compound  space group  system  method  result
Ru<sub>3</sub>CoMn<sub>2</sub>Ca<sub>3</sub>P<sub>6</sub>  No. 22  -  WC  DOS within ~0.4 eV of E<sub>F</sub> 0.561 states/eV per atom
CuBaTe<sub>2</sub>  No. 129  (001) biaxial strain, ε = -0.5%  PET-MAD-S 1.6 (machine-learned potential)  energy difference ΔE with respect to the unstrained lattice 0.389 meV per atom; mean biaxial stress (tension positive) -0.409 GPa